r2SCAN+rVV10 run on C9H14GdN3O10 (P-1) finished: magnetic moment = 0.19 μB per atom
r2SCAN+U+rVV10 run on Br7MnRb4 (C2/m) finished: magnetic moment = 0.00 μB per atom
DFT (r2SCAN) run on Ce3N6Ti2 (I4/mmm) finished: magnetic moment = 0.00 μB per atom
DFT (r2SCAN) run on MnNi5Sb (P4/mmm) finished: magnetic moment = 0.79 μB per atom
DFT (r2SCAN) run on La6Co13Sb (I4/mcm) finished: magnetic moment = 1.02 μB per atom
r2SCAN+rVV10 run on Na2PuSe6Zr2 (C2/m) finished: magnetic moment = 0.00 μB per atom
DFT (r2SCAN) run on FeKN3Np (P-1) finished: magnetic moment = 0.00 μB per atom
DFT (r2SCAN) run on CrPTe (P213) finished: magnetic moment = 1.00 μB per atom
DFT (r2SCAN) run on Y247 (Ba4Cu7O15Y2) finished: magnetic moment = 0.00 μB per atom
r2SCAN+rVV10 run on RbTe6Tl3U2 (C2/m) finished: magnetic moment = 0.00 μB per atom
r2SCAN+U run on Ba2K3O6W (P-1) finished: magnetic moment = 0.08 μB per atom
DFT (r2SCAN) run on In3MnTi4 (P4/mmm) finished: magnetic moment = 0.00 μB per atom
r2SCAN+U run on CrO8P2SrZn (P-1) finished: magnetic moment = 0.00 μB per atom
DFT (r2SCAN) run on Ni6TaZn (P4/mmm) finished: magnetic moment = 0.07 μB per atom
DFT (r2SCAN) run on AsLaNRh (P4/nmm) finished: magnetic moment = 0.02 μB per atom
DFT (r2SCAN) run on AsCo3Mg2 (R-3m) finished: magnetic moment = 0.00 μB per atom
r2SCAN+U run on LuCoO2 (R-3m) finished: magnetic moment = 0.00 μB per atom
DFT (r2SCAN) run on FeRh4ZnGa2 (P4/mmm) finished: magnetic moment = 0.57 μB per atom
r2SCAN+U run on Ba2CoO6Te (Fm-3m) finished: magnetic moment = 0.00 μB per atom
DFT (r2SCAN) run on MgSe8Ta4 (C2/m) finished: magnetic moment = 0.00 μB per atom
DFT (r2SCAN) run on NiP2U (I4/mmm) finished: magnetic moment = 0.38 μB per atom
DFT (r2SCAN) run on AuMnZn6 (P4/mmm) finished: magnetic moment = 0.44 μB per atom
r2SCAN+U+rVV10 run on Cl8MnPbSn2 (P-1) finished: magnetic moment = 0.00 μB per atom
r2SCAN+U run on F6KMgV (Imma) finished: magnetic moment = 0.00 μB per atom